Task: estimate the DFT-PBEsol result for interstitial H at the Σ11 (113)[1-10] symmetric tilt grain boundary in L12 Al3Sc (one impurity atom per 1.11 nm²) (remark: not checked against measurements).
Answer: segregation energy at the most stable site, relative to an interstitial site in bulk Al3Sc (negative = favourable) -0.67 eV